r2SCAN and PBEsol+U predicts that tetragonal LiYbO2 (lithium ytterbium oxide) (space group I4_1/amd, no. 141) has a position of the strongest infrared absorption band of 471 cm⁻¹, an integrated molar absorption coefficient of the strongest IR band of 1238 km/mol, a total integrated IR intensity of 3014 km/mol and a highest polar LO phonon frequency of 668 cm⁻¹.

r2SCAN and HSE06 gives hexagonal PuCl3 (plutonium trichloride) (space group P6_3/m, no. 176) a position of the strongest infrared absorption band of 143 cm⁻¹.